Calculated properties

At the a mean-field microkinetic model on r2SCAN+rVV10//rev-vdW-DF2 (worse than guessing on published processes) level, two-step (AB) thermal ALD of Ir on single-crystal Ir(211), A = Ir(CH$_{2}$CHCH$_{2}$)$_{3}$, B = O$_{3}$ (doses: 10 Pa for 2 s then 100 Pa for 10 s, with 5 s purges) (remark: this model missed its lab check; every site acts as a step edge in the model; the precursor already loosens a ligand as it lands; the model has no sink for the precursor's carbon, so any that stays limits growth; saturation is unsure, as dense layers rebuild the surface; unlimited, CVD-like growth from an endless supply of gas, with solid C favoured) shows a net Ir atom uptake per ALD cycle at 400 °C of 33 atoms/nm².